DFT results

Within r2SCAN on r2SCAN+rVV10 geometries, a surface Ru atom (bonded to H and 9 Ru, and to Si of the adsorbate; 1.2 Å below the adsorbate-free surface's top heavy atom) beside intact adsorbed SiH3(NiPr2) on Ru(0001), with a quarter layer of O in hcp hollows (2×2) (coverage 0.99 per nm²) (remark: at best metastable, as a reacted form is lower) is found to have a ground-state Bader charge of Ru of -0.01 e and an atoms-in-molecules (AIM) charge on Ru with the core vacancy present and its charge counted of -0.30 e.
Within r2SCAN on r2SCAN+rVV10 geometries, a surface Ru atom (bonded to 6 Al and 4 Ru, and to Cl of the adsorbate; 0.1 Å above the adsorbate-free surface's top heavy atom; one of 4 alike) beside intact adsorbed WCl6 on pristine RuAl(110) (adsorbate coverage of 1.00 per nm²) (remark: at best metastable, as a reacted form is lower) is found to have a ground-state Bader charge of Ru of -1.58 e, an atoms-in-molecules (AIM) charge on Ru with the core vacancy present and its charge counted of -1.43 e and an initial-state Ru 3d5/2 CLS range over like atoms (max − min) of 0.19 eV.